Computed values

Within rVV10, a sheet of VSnPtS6 [Cm] (1 layer) is found to have a largest spin moment on one atom of 0.994 μB.

Within HLE16, an atomically thin sheet of Ca₂MnI₆ is found to have a largest spin moment on one atom of 4.619 μB.

La₂FeAlO₆ [C2/m, no. 12] was studied in SOGGA (remark: not the ground state), where its largest spin moment on one atom equals 3.965 μB.

Within HSE06, vanadium-site titanium in HfVF₆ [Fm3̄m, no. 225] (1 in 4) (remark: doubtful) is found to have a largest spin moment on one atom of 2.715 μB.

Within MS0, AgNi2IO6 [R3] is found to have a largest spin moment on one atom of 1.477 μB.

Zn2Cr3GaSe8 [R-3m] was studied in r2SCAN+rVV10 (remark: not the ground state), where its largest spin moment on one atom equals 3.023 μB.

Rb4MoS4 [P-43m] was studied in PBEsol, where its largest spin moment on one atom equals 1.295 μB.

A neutral sulfur vacancy defect (site 1 of 2) in VS₂N₃Br₂ [P1̄, no. 2] (32-atom cell) was studied in r²SCAN (remark: doubtful: differences from other cells or methods may come from unequal k-meshes, smearings or other settings), where its largest spin moment on one atom equals 1.282 μB.

Within LDA, KCrC₄H₄O₁₀ [C2/m, no. 12] (remark: doubtful: the moment doesn't fit the electron count, so bands are partly filled on this k-mesh) is found to have a largest spin moment on one atom of 0.435 μB.

a (112̄0)-oriented NaTl₂CrCl₆ surface [P3̄m1, no. 164] (13.8 Å film) was studied in HSE06, where its largest spin moment on one atom equals 2.878 μB.

Niobium-site bismuth (site 1 of 2) in ZrNb₂MoS₈ [P3m1, no. 156] (1 in 6) was studied in HSEsol, where its largest spin moment on one atom equals 0.631 μB.

Within LDA, Cr₉LiSi₁₇ [C2, no. 5] (remark: doubtful) is found to have a largest spin moment on one atom of 0.002 μB.

Within HISS, the (110) surface of NbMnIrAl [F-43m] (8.6 Å film) is found to have a largest spin moment on one atom of 4.342 μB.

Within r2SCAN+D3(BJ)-ATM, arsenic-site molybdenum in BaMg₂As₂O₈ [R3̄, no. 148] (1 in 8) (remark: doubtful: differences from other cells or methods may come from unequal k-meshes, smearings or other settings) is found to have a largest spin moment on one atom of 0.509 μB.

A neutral nitrogen vacancy defect (site 2 of 2) in Al₂NP [P3m1, no. 156] (32-atom cell) was studied in WC, where its largest spin moment on one atom equals 0.022 μB.

Cs₂NaVF₆ [R3̄m, no. 166] was studied in TASK, where its largest spin moment on one atom equals 2.001 μB.

Within PBEsol, a (010)-oriented terbium orthotantalate surface [C2/c, no. 15] (10.9 Å film) is found to have a largest spin moment on one atom of 5.872 μB.

Within TM, Cr2Ag2SbS6 [C2/m] is found to have a largest spin moment on one atom of 2.740 μB.

Within r2SCAN+rVV10, nickel(II) diselenite [C2/c, no. 15] is found to have a largest spin moment on one atom of 1.699 μB.

BaCrSeO₆ [C2, no. 5] was studied in PBEsol+U, where its largest spin moment on one atom equals 2.031 μB.

a (101)-oriented FeBi₂ surface [I4/mcm, no. 140] (10.9 Å film) was studied in HSE06 (remark: doubtful: the result may have an error that comes from the set-up or the analysis), where its largest spin moment on one atom equals 3.098 μB.

a (110)-oriented NiNbO₄ surface [I4₁md, no. 109] (9.3 Å film) was studied in HSE06, where its largest spin moment on one atom equals 1.026 μB.

Within PBEsol, a (100)-oriented Rb₄IrO₄ surface [I4/m, no. 87] (8.2 Å film) (remark: not the ground state) is found to have a largest spin moment on one atom of 1.210 μB.

Within HSE06, KPrS2 [R-3m] is found to have a largest spin moment on one atom of 1.893 μB.